We ran r²SCAN on FeCo2In3Ga (C2/m, no. 12) (remark: doubtful) and found that its V/N is 17 Å3/atom. When K2Na2TiTe4 (C222, no. 21) (+2% biaxial strain in the (100) plane) is calculated with HSE06, the V/N is 43 Å3/atom. When Cu2HgGeTeS2Se (Cm) is calculated with r²SCAN, the V/N is 23 Å3/atom. When GaAl3P2As2 (Pmm2, no. 25) (at 6 GPa) is calculated with PET-MAD-S 1.6 (machine-learned potential), the V/N is 20 Å3/atom. When chalcopyrite AuInS2 is calculated with TM, the V/N is 24 Å3/atom. We ran LDA on HgCdSSe (Pmm2) and found that its V/N is 26 Å3/atom. We ran PBEsol on BaCu2As2 (P4/mmm, no. 123) and found that its V/N is 20 Å3/atom. When TaTi2N3 (P31m, no. 157) is calculated with HSE06, the V/N is 12 Å3/atom. When Zr3As (Pm-3n, no. 223) is calculated with HISS, the V/N is 20 Å3/atom. We ran PET-MAD-S 1.6+D3(BJ) (machine-learned potential) on Rb4TeHI (I4mm, no. 107) and found that its V/N is 39 Å3/atom. We ran LDA on TaGe (I41md, no. 109) and found that its V/N is 17 Å3/atom. We ran BLYP on NiAuCu2 (R3m) and found that its V/N is 14 Å3/atom. When YScO4 (Cm, no. 8) (at 9 GPa) is calculated with mBEEF, the V/N is 11 Å3/atom. When Sc4P3Se (Pm-3m, no. 221) is calculated with SevenNet-l3i5 (machine-learned potential), the V/N is 19 Å3/atom. We ran MS-B86bl on Y2SiSe (P4/mmm, no. 123) and found that its V/N is 25 Å3/atom. We ran PET-MAD-S 1.6 (machine-learned potential) on SrTiN2 (R-3m, no. 166) and found that its V/N is 13 Å3/atom.